DFT results

Compound & Symmetry & System & Functional & Remark & Result \\
\hline
Sr$_2$Cr$_3$As$_2$O$_2$ & No. 119 & at 4 GPa & DFT-PBEsol & - & volume 15.3 Å³/atom \\
Pb4STe3 & C2/m & - & DFT-r2SCAN & - & computed smallest direct gap 1.011 eV \\
HfTaNbSi$_6$ & No. 3 & - & r²SCAN+D3(BJ) & - & computed band gap 0.00 eV \\
Zr$_2$Zn$_3$Ga & No. 25 & - & vdW-DF3-opt2 & doubtful: it includes the strain energy of another functional's geometry & energy of formation -0.42 eV/atom \\
Ga3PSb2 & Imm2 & - & DFT-r2SCAN & - & volume 25.7 Å³/atom \\
Mg$_3$ZnSeTe$_3$ & No. 8 & - & DFT-HSE06 & - & computed smallest direct gap 2.506 eV \\
Tl$_2$PbCl$_6$ & No. 164 & - & HISS+SOC & without LO-TO splitting & top optical phonon 298 cm-1 \\
RbMg$_4$As$_3$ & No. 123 & - & DFT-PBEsol & - & elastic constant C13 9.22 GPa; elastic constant C33 39.74 GPa; elastic constant C44 5.76 GPa; Poisson's ratio (Hill average) 0.269 \\
MgSc$_2$Zr & No. 123 & - & DFT-r2SCAN & without LO-TO splitting & top optical phonon 248 cm-1 \\
Na2HgSnS4 & I-4 & - & SevenNet-0 (machine-learned potential) & - & energy of formation -0.66 eV/atom \\
ZrW$_2$Si$_2$ & No. 127 & - & BEEF-vdW & - & energy of formation -0.23 eV/atom \\
CsSrH$_2$F & No. 123 & at 1 GPa & DFT (LDA) & without LO-TO splitting & top optical phonon 1208 cm-1 \\